Computed values

Task: estimate the r2SCAN result for La2ZrS5 [No. 62].
Answer: linear pressure coefficient of E_g -5.3 meV/GPa, calculated volume deformation potential of the band gap a_V 0.40 eV, calculated direct band gap deformation potential ∂E_g,dir/∂ln V 0.40 eV and bulk modulus 75.4 GPa